DFT results

Formula	Space group	System	Functional	Remark	Formation energy [eV/atom]
HfCo4As2	P42/mnm	-	r2SCAN	doubtful	-0.4
strontium orthostannate (Sr2SnO4)	Cmce	-	r2SCAN	-	-2.7
Mg3Y4Bi	R-3m	-	PET-OMAD-S (machine-learned potential)	-	-0.3
GeSeTe	I212121	-	PBEsol	-	-0.1
AgGaSTe	I212121	-	r²SCAN+SOC	-	-0.5
La2Rh2Pd	P4/mbm	-	r²SCAN-L	doubtful: it includes the strain energy of another functional's geometry	-0.7
GdPt2Ge2	P4/nmm	-	HSE06	doubtful: it includes the strain energy of another functional's geometry	-1.0
Zr5TiBSb2	Amm2	-	PBEsol	-	-0.7
WReSe2S2	-	sheet	LDA	doubtful: it includes the strain energy of another functional's geometry	-0.5
Ni6In2N	Fm-3m	-	r2SCAN	-	-0.1
GdCo2B2	I4/mmm	-	HSE06	doubtful: it includes the strain energy of another functional's geometry	-0.3
Al3NiTe4Br4	P1	-	rev-vdW-DF2	-	-0.7